compound  space group  case  method  remark  mean electron mass [electron masses]  expt.
Mg2Sn2SbPAs2  P1  2 + 2 superlattice  HSE06  -  0.10  -
RbBaP  F-43m, cubic  -  TASK  -  1.09  -
strontium titanate  Amm2, orthorhombic  -  r²SCAN  doubtful  0.61  SrTiO3 (phase not stated): electron mass 4.9 m_e (5.3e+20 carriers per cm³, 4.2 K, density-of-states, all ellipsoids, n-type hydrogen-reduced, magnetic susceptibility)
LaYTa2O8  P2/c, monoclinic  superlattice with 2/2 periodicity  r²SCAN  -  1.90  -
MgAlGaSe4  P222  3 + 3 superlattice  TM  -  0.22  -
Sr2MgH6  P-3m1, trigonal  -  LDA  doubtful  0.39  -
bismuth selenoiodide  P63mc, hexagonal  -  LDA  -  0.62  -
Ca2MgH6  P-3m1, trigonal  -  PBEsol  doubtful  0.43  -